crystal	space group	functional	elastic tensor component C24 [GPa]	elastic tensor component C25 [GPa]	elastic tensor component C26 [GPa]	elastic tensor component C34 [GPa]	elastic tensor component C35 [GPa]	elastic tensor component C36 [GPa]
Mg3Cr4(PO4)6	P-1	r²SCAN+U	13.0	-7.8	-4.9	-2.1	-7.0	-3.5